Computed values

breaking of the Si-N bond of the SiN_x model cluster Si(NHSiH<sub>3</sub>)<sub>2</sub>(OH)-NHSiH<sub>3</sub> by the H<sub>3</sub>PO<sub>4</sub>/H<sub>3</sub>O⁺ pair in water, 3 additional explicit water molecules, 1 M preassociated etchant, associative pathway by ωB97M-V/C-PCM//B3LYP-D4 (remark: this method missed its lab check) → G<sub>rel</sub> of the 3rd TS (Si-N bond-breaking step, T = 25 °C, zero at isolated reactants) 12.9 kJ mol⁻¹, free energy of the product complex with respect to the isolated reactants at 25 °C -26.9 kJ mol⁻¹
rupture of the Si-O bond in Si(OH)<sub>3</sub>-OC(O)CH<sub>3</sub>, a deposited SiO<sub>2</sub> cluster model, by HF (aq), 3 extra explicit H2O, [etchant] = 1 M, associative pathway by r²SCAN-D4/SMD//B3LYP-D4 (remark: this method missed its lab check; in ωB97M-V/SMD it lies below a neighboring minimum, so is no barrier from that side) → relative Gibbs energy of TS3 (Si-O scission and H transfer, 25 °C, separated reactants = 0) -3.9 kJ mol⁻¹
Si-N bond breaking by acid hydrolysis (H<sub>3</sub>O⁺ in water, Si3N4 cluster model Si(NH<sub>2</sub>)<sub>2</sub>(OH)-NHSiH<sub>3</sub>), 6 extra explicit H2O, [etchant] = 1 M, associative pathway by r²SCAN-D4/SMD//B3LYP-D4 (remark: this method missed its lab check; in ωB97M-V/SMD it lies below a neighboring minimum, so is no barrier from that side) → free energy at 25 °C of the third activated complex (2 hydrogen transfers) with the separated reactants taken as zero -33.7 kJ mol⁻¹, Gibbs energy ΔG of the 2-fold H-transfer transition state TS4 referenced to the separate reactants at 25 °C -44.4 kJ mol⁻¹
H<sub>3</sub>PO<sub>4</sub>-mediated Si–O bond cleavage of Si(OH)<sub>3</sub>-OH in water, 4 extra explicit H2O, [etchant] = 1 M, associative pathway by ωB97M-V/SMD//B3LYP-D4 (remark: this method missed its lab check) → G<sub>rel</sub> of the 3rd TS (Si-O bond-breaking step, T = 25 °C, zero at isolated reactants) 46.4 kJ mol⁻¹, free energy of the product complex with respect to the isolated reactants at 25 °C 13.4 kJ mol⁻¹